Calculated properties

compound & space group & system & functional & remark & result & experimental value \\
\hline
ZrSSe & - & sheet & MS2 & doubtful & VBM depth below vacuum 6.18 eV & - \\
Hf2Zr2C3N & R-3m & -1.2% biaxial strain in the (0001) plane & DFT-PBE & - & DOS within ~0.2 eV of E$_{F}$ 0.175 states/eV per atom; energy difference ΔE with respect to the unstrained lattice 6.135 meV per atom; mean in-plane normal stress in the tension-positive convention -6.620 GPa & - \\
Bi2Te2S & - & sheet & DFT-r2SCAN & - & harmonic mean of the directional hole effective masses 0.349 m0 & - \\
Pb2RuSnO6 & P4/mmm & - & DFT-PBE & - & V/N 13.4 Å³ per atom & - \\
tetragonal Ti$_{2}$LaKO$_{6}$ & P4/mmm & - & DFT (LDA) & - & V/N 11.5 Å³ per atom & - \\
Sn2ZrNbO6 & R3m & - & DFT-PBEsol & - & calculated bandgap energy 0.00 eV & - \\
tetragonal Hf$_{2}$AlInO$_{6}$ & P4/mmm & - & MACE-MPA-0 (machine-learned potential) & - & formation energy -2.38 eV/atom & - \\
orthorhombic FePI & Pmn2$_{1}$ & uniaxial [010] strain of +1% & DFT-PBEsol & - & lowest zone-center optical phonon frequency (negative if imaginary) 111.6 1/cm & - \\
trigonal Hg$_{4}$SSe$_{2}$Te & P3m1 & - & DFT-PBE & doubtful & formation energy -0.15 eV/atom & - \\
hexagonal silica & P6$_{4}$22 & (0001) plane strained biaxially by +3% & DFT-PBE & - & calculated bandgap energy 5.38 eV & unstrained SiO2 (quartz, P3121): band gap 9.0 eV (approximate) \\
HfNbTi2O8 & Cm & -1.6% biaxial strain in the (100) plane & DFT-PBEsol & - & longest center-to-vertex distance in the Hf coordination polyhedron 2.231 Å; lattice strain perpendicular to the (100) planes 2.026 % & - \\
monoclinic BiSbSeTe$_{2}$ & C2/m & - & HSE06@PBE & - & calculated bandgap energy 0.40 eV & - \\